{"formula": "Al18 Mg3 Ta2", "sg": "Fd-3m, cubic", "xc": "r²SCAN", "volume-specific absorption cross-section σ_abs/V of a small sphere in H₂O (400–700 nm) [μm²/μm³]": 8.4, "volume-specific absorption cross-section σ_abs/V of a small sphere in H₂O (700–1350 nm) [μm²/μm³]": 2.4}
{"formula": "MnCo2", "sg": "Cmcm", "xc": "r²SCAN", "volume-specific absorption cross-section σ_abs/V of a small sphere in H₂O (400–700 nm) [μm²/μm³]": 13, "volume-specific absorption cross-section σ_abs/V of a small sphere in H₂O (700–1350 nm) [μm²/μm³]": 5.6}
{"formula": "Ag1 Ca3 Ir1", "sg": "Fmmm, orthorhombic", "xc": "r²SCAN", "volume-specific absorption cross-section σ_abs/V of a small sphere in H₂O (400–700 nm) [μm²/μm³]": 30, "volume-specific absorption cross-section σ_abs/V of a small sphere in H₂O (700–1350 nm) [μm²/μm³]": 6.4}
{"formula": "Pd2 Sr3 Zn4", "sg": "C2/m, monoclinic", "xc": "r²SCAN", "volume-specific absorption cross-section σ_abs/V of a small sphere in H₂O (400–700 nm) [μm²/μm³]": 29, "volume-specific absorption cross-section σ_abs/V of a small sphere in H₂O (700–1350 nm) [μm²/μm³]": 8.1}
{"formula": "Ag4 Mg5 Zn2", "sg": "P-1, triclinic", "xc": "r²SCAN", "volume-specific absorption cross-section σ_abs/V of a small sphere in H₂O (400–700 nm) [μm²/μm³]": 9.4, "volume-specific absorption cross-section σ_abs/V of a small sphere in H₂O (700–1350 nm) [μm²/μm³]": 4.2}
{"formula": "Ir2 Mn1 Rh5", "sg": "I4/mmm, tetragonal", "xc": "r²SCAN", "volume-specific absorption cross-section σ_abs/V of a small sphere in H₂O (400–700 nm) [μm²/μm³]": 7.5, "volume-specific absorption cross-section σ_abs/V of a small sphere in H₂O (700–1350 nm) [μm²/μm³]": 1.8}
{"formula": "Nb4 Rh1 Ta5", "sg": "P4/mmm, tetragonal", "xc": "r²SCAN", "volume-specific absorption cross-section σ_abs/V of a small sphere in H₂O (400–700 nm) [μm²/μm³]": 16, "volume-specific absorption cross-section σ_abs/V of a small sphere in H₂O (700–1350 nm) [μm²/μm³]": 3.3}
{"formula": "Mo1 Ni4 Pt3", "sg": "I4/mmm, tetragonal", "xc": "r²SCAN", "volume-specific absorption cross-section σ_abs/V of a small sphere in H₂O (400–700 nm) [μm²/μm³]": 9.6, "volume-specific absorption cross-section σ_abs/V of a small sphere in H₂O (700–1350 nm) [μm²/μm³]": 2.5}